formula & case & method & remark & static sublimation energy (no vibrations) [kJ/mol] & sublimation enthalpy at 298 K (estimated as the static energy minus 2RT) [kJ/mol] \\
\hline
the sublimation 1/2 Al2(C12H26N2O2)2(Me)2(s) → AlC13H29N2O2(g) (C12H26N2O2 has SMILES CN(C)CCN(CC(C)(C)[O-])CC(C)(C)[O-]) & molecular crystal, space group P21/c, 2 formula units per primitive cell & rev-vdW-DF2 & this method missed its lab check on differences between like compounds; this functional's sublimation energies depend on the pseudopotentials & 156.5 & 151.6 \\